3C-SiC (space group F-43m), Pb_C defect by r2SCAN meta-GGA → dNN(Pb–Si) at q = +1 2.30 angstrom, displacement of Pb from the lattice site in charge state +1 0.06 angstrom, dNN(Pb–Si) at q = 0 2.32 angstrom, displacement of Pb from the lattice site in charge state 0 0.00 angstrom